{"compound": "In3Ti4Hf2", "space_group": "C2/m", "method": "r²SCAN", "D(E) averaged from about 0.2 eV below to about 0.2 eV above E_F [states/eV per atom]": 0.751}
{"compound": "FeCaPN", "space_group": "P4/nmm", "method": "MACE-MPA-0 (machine-learned potential)", "ΔH_f [eV atom⁻¹]": -0.97}